[HSE06] alpha-quartz SiO2 in P3_221, Zr-Li pair (Zr_Si–Li_i), in its lowest form at each charge (remark: not checked against measurements): relaxation volume (charge +1, Fermi level at the valence band top) = 22.1 Å³, relaxation volume (charge +1, Fermi level at the conduction band bottom) = 39.0 Å³, slope of the formation energy with tensile biaxial strain in the (001) plane (charge +1, Fermi level at the valence band top) = -100 meV/%, slope of the formation energy with tensile strain under uniaxial stress along [100] (charge +1, Fermi level at the valence band top, minimum over orientations) = -81 meV/%, slope of the formation energy with tensile strain under uniaxial stress along [100] (charge +1, Fermi level at the valence band top, maximum over orientations) = 16 meV/%
[HISS] tetragonal rutile SnO2, Mg substituting for Sn, net spin 1 μB at charge -1 and 0 μB at charge -2 (remark: such values missed their lab check): relaxation energy (charge -1, from the geometry of charge -2) = 1.37 eV, Huang Rhys factor (charge -1, from the geometry of charge -2) = 41, effective phonon energy (charge -1, along the -1/-2 configuration coordinate) = 29 meV, relaxation energy (charge -2, from the geometry of charge -1) = 1.45 eV, Huang Rhys factor (charge -2, from the geometry of charge -1) = 39, effective phonon energy (charge -2, along the -1/-2 configuration coordinate) = 33 meV
[ωB97M-V/C-PCM//B3LYP-D4] oxidation of the Si–Ge bond in the SiGe cluster model Si(GeH3)(SiH3)(OH)-GeH3 by HO2⁻ in water, 3 further explicit waters, etchant at 1 mol/L, multistep oxidation (remark: this method missed its lab check): Gibbs energy of the reactant complex relative to the separated reactants (25 °C) = -20.1 kJ/mol, Gibbs energy of the first transition state relative to the separated reactants (Si-O forms, 25 °C) = 11.0 kJ/mol, Gibbs energy of the intermediate relative to the separated reactants (adduct, 25 °C) = -14.7 kJ/mol, Gibbs energy of the second transition state relative to the separated reactants (Ge-O forms, Si-Ge breaks, O-O breaks and H transfer, 25 °C) = 4.8 kJ/mol, Gibbs energy of the product complex relative to the separated reactants (25 °C) = -451.5 kJ/mol
[HSE06] monoclinic ZrO2 in P21/c, Hf on Zr's site next to N on O's site, charge 0, spin 1/2, on the O site with 3 Zr at a mean 2.09 Å, about C1 symmetry, nucleus: O with 3 Zr at 2.04 to 2.17 Å, 2.79 Å from the atom with the most spin (remark: this charge is never the stable one; the sign means little, as η is near 1): quadrupole coupling eQVzz/h of ¹⁷O = -0.80 MHz, field-gradient asymmetry η = 0.92